{"formula": "SnGeS4", "case": "freestanding sheet, constrained to the SnGeSe4 lattice", "xc": "LDA", "E_vac − E_CBM [eV]": 6.34}
{"formula": "Ti2S3Se", "case": "freestanding sheet, constrained to the Hf2S3Se lattice", "xc": "r²SCAN", "remark": "doubtful: the cells may differ in a second way, such as a distortion that only some of them made, so their differences needn't come from the stated change", "E_vac − E_CBM [eV]": 5.61}
{"formula": "WMoSeS2Te", "case": "freestanding sheet", "xc": "LDA", "remark": "doubtful", "E_vac − E_CBM [eV]": 4.76}
{"formula": "SnBiSbTe4", "case": "freestanding sheet, +3% in-plane uniaxial strain perpendicular to the shortest lattice vector", "xc": "LAK", "remark": "doubtful", "E_vac − E_CBM [eV]": 4.31}
{"formula": "AlI3", "case": "freestanding sheet, in-plane εxx = εyy = +2%", "xc": "r²SCAN+D3(BJ)", "E_vac − E_CBM [eV]": 3.67}
{"formula": "GaSe", "case": "sheet", "xc": "GGA-PBE", "E_vac − E_CBM [eV]": 4.01}
{"formula": "BiSbSeTe2", "case": "sheet, +4.5% uniaxial strain in its plane, at right angles to a shortest lattice vector", "xc": "PBE+D3(BJ)", "E_vac − E_CBM [eV]": 4.71}
{"formula": "MoS2", "case": "freestanding sheet, constrained to the MoSe2 lattice", "xc": "PBE0@PBE", "E_vac − E_CBM [eV]": 4.17}
{"formula": "AuCl", "case": "freestanding sheet", "xc": "SCAN", "E_vac − E_CBM [eV]": 3.15}
{"formula": "Sb2Te2Se", "case": "freestanding sheet, in-plane εxx = εyy = +4%", "xc": "GGA-PBEsol", "E_vac − E_CBM [eV]": 4.57}
{"formula": "MoTe2", "case": "sheet, +0.8% uniaxial strain in its plane, at right angles to a shortest lattice vector", "xc": "LDA", "E_vac − E_CBM [eV]": 3.98}
{"formula": "CdBr2", "case": "sheet, on the lattice of CdCl2", "xc": "GGA-PBEsol", "E_vac − E_CBM [eV]": 3.57}
{"formula": "Sc2BiSbSe4Te2", "case": "freestanding sheet, in-plane εxx = εyy = +2%", "xc": "GGA-PBE", "remark": "doubtful", "E_vac − E_CBM [eV]": 3.54}
{"formula": "Sb4Se3Te3", "case": "freestanding sheet, in-plane εxx = εyy = -1.5%", "xc": "HSE06@PBE", "E_vac − E_CBM [eV]": 4.47}
{"formula": "ZrSSe", "case": "sheet, on the lattice of SnSSe", "xc": "r²SCAN+rVV10", "E_vac − E_CBM [eV]": 5.30}
{"formula": "WMo2S6", "case": "freestanding sheet, in-plane εxx = εyy = +2.4%", "xc": "HSE", "E_vac − E_CBM [eV]": 4.60}